compound & case & theory & remark & E$_{a}$ of defect diffusion in charge state +1, 100–400 °C [eV] & log10 of the diffusion pre-exponential factor D$_{0}$ in cm²/s, charge state +1, 100 to 400 °C \\
\hline
amorphous indium silicon zinc oxide (In:Si:Zn = 3:1:2 in atomic ratio) with interstitial hydrogen & N = 145 atoms, sample 5 & HISS + transition-state theory with r²SCAN prefactors & a learned potential made the glass; the activation energy is too high, to judge by measurements on In-Ga-Zn oxides & 1.23 & -1.1 \\